[r2SCAN+rVV10] GaN(0001) fully covered by OH and H₂O in a 3:1 ratio, one per top Ga site, inhibitor layer of butanethiol (bound by BuSH + OH* → C4H9S* + H2O), lateral cell area 1.05 nm², 1.0 molecules per square nanometre (remark: the slab has a lower form; this layer may not form): highest occupied level of the slab (relative to vacuum) = -6.06 eV, lowest unoccupied level of the slab (relative to vacuum) = -3.39 eV
[r2SCAN+rVV10] Si₀.₅Ge₀.₅(100) with Si–Ge dimers each carrying OH on the Si and H on the Ge, the OH alternating sides along the row, inhibitor layer of (dimethylamino)trimethylsilane (bound by SiMe3(NMe2) + H* → SiC3H9* + C2H7N), lateral cell area 1.22 nm², 0.8 molecules per square nanometre: highest occupied level of the slab (relative to vacuum) = -4.65 eV, lowest unoccupied level of the slab (relative to vacuum) = -3.16 eV
[r2SCAN+rVV10] 4H-SiC(0001):H (one Si–H bond per topmost Si), in-plane cell area 1.56 nm² (remark: on the hexagonally stacked one of this polytype's two terraces): highest occupied level of the slab (relative to vacuum) = -6.13 eV, lowest unoccupied level of the slab (relative to vacuum) = -2.81 eV
[r2SCAN+rVV10] a-HfO₂ (6.7 OH/nm²), inhibitor layer of (dimethylamino)dimethyl(3,3,3-trifluoropropyl)silane (bound by SiMe2(C2H4CF3)(NMe2) + H* → SiC5H10F3* + C2H7N), lateral cell area 1.19 nm², 0.8 molecules per square nanometre (remark: one patch of a glass that a learned potential made): highest occupied level of the slab (relative to vacuum) = -5.60 eV, lowest unoccupied level of the slab (relative to vacuum) = -1.31 eV